First-principles data

[r2SCAN shifted to the HSE06 gap] Na2Pb(CO3)2 [R-3]: direct-transition absorption onset at α = 1 × 10⁴ cm⁻¹ = 4.91 eV, calculated absorption onset relative to the band gap = 0.18 eV, direct-transition absorption onset at α = 10 × 10⁴ cm⁻¹ = 5.06 eV, linear absorption coefficient (direct transitions, 589 nm) = 0.00 per μm, ideal PCE at 0.5 μm absorber thickness (direct transitions only) = 0.0 %
[r2SCAN+rVV10 shifted to the HSE06 gap] Na2Pb(OH)6 [R-3]: direct-transition absorption onset at α = 1 × 10⁴ cm⁻¹ = 4.15 eV, calculated absorption onset relative to the band gap = 0.15 eV, direct-transition absorption onset at α = 10 × 10⁴ cm⁻¹ = 4.68 eV, linear absorption coefficient (direct transitions, 589 nm) = 0.00 per μm, ideal PCE at 0.5 μm absorber thickness (direct transitions only) = 0.0 %
[r2SCAN shifted to the HSE06 gap] Cu2VO4(OH) [P212121]: direct-transition absorption onset at α = 1 × 10⁴ cm⁻¹ = 3.36 eV, calculated absorption onset relative to the band gap = 0.03 eV, direct-transition absorption onset at α = 10 × 10⁴ cm⁻¹ = 3.76 eV, linear absorption coefficient (direct transitions, 589 nm) = 0.00 per μm, ideal PCE at 0.5 μm absorber thickness (direct transitions only) = 1.8 %
[r2SCAN shifted to the HSE06 gap] RbGd3F10 [P63mc]: direct-transition absorption onset at α = 1 × 10⁴ cm⁻¹ = 9.30 eV, calculated absorption onset relative to the band gap = 0.10 eV, direct-transition absorption onset at α = 10 × 10⁴ cm⁻¹ = 9.46 eV, linear absorption coefficient (direct transitions, 589 nm) = 0.00 per μm, ideal PCE at 0.5 μm absorber thickness (direct transitions only) = 0.0 %
[r2SCAN+rVV10 shifted to the HSE06 gap] Ag2HfCl6 [P-31m]: direct-transition absorption onset at α = 1 × 10⁴ cm⁻¹ = 4.13 eV, calculated absorption onset relative to the band gap = 0.11 eV, direct-transition absorption onset at α = 10 × 10⁴ cm⁻¹ = 4.24 eV, linear absorption coefficient (direct transitions, 589 nm) = 0.00 per μm, ideal PCE at 0.5 μm absorber thickness (direct transitions only) = 0.0 %
[r2SCAN+rVV10 shifted to the HSE06 gap] C8H24AlGe2P [P-1]: direct-transition absorption onset at α = 1 × 10⁴ cm⁻¹ = 5.33 eV, calculated absorption onset relative to the band gap = 0.40 eV, direct-transition absorption onset at α = 10 × 10⁴ cm⁻¹ = 5.76 eV, linear absorption coefficient (direct transitions, 589 nm) = 0.00 per μm, ideal PCE at 0.5 μm absorber thickness (direct transitions only) = 0.0 %
[r2SCAN shifted to the HSE06 gap] Be3(PO4)2 [C2/c]: direct-transition absorption onset at α = 1 × 10⁴ cm⁻¹ = 9.14 eV, calculated absorption onset relative to the band gap = 0.53 eV, direct-transition absorption onset at α = 10 × 10⁴ cm⁻¹ = 10.15 eV, linear absorption coefficient (direct transitions, 589 nm) = 0.00 per μm, ideal PCE at 0.5 μm absorber thickness (direct transitions only) = 0.0 %
[r2SCAN+rVV10 shifted to the HSE06 gap] AgCSO3F3 [R-3]: direct-transition absorption onset at α = 1 × 10⁴ cm⁻¹ = 5.61 eV, calculated absorption onset relative to the band gap = 0.89 eV, direct-transition absorption onset at α = 10 × 10⁴ cm⁻¹ = 7.00 eV, linear absorption coefficient (direct transitions, 589 nm) = 0.00 per μm, ideal PCE at 0.5 μm absorber thickness (direct transitions only) = 0.0 %